Calculated properties

An In atom (neighbours O at 2.07, 2.07, 2.11, 2.28, 2.39 and 2.48 Å; nearest metal Zn at 3.10 Å) in amorphous InGaZnO4 of low density (5.53 g/cm³) (defect-free, quenched sample 8) was studied in r²SCAN (remark: not checked against measurements; a learned potential made the glass), where its initial-state chemical shift of the In 1s binding energy from its mean in the defect-free film equals -0.14 eV.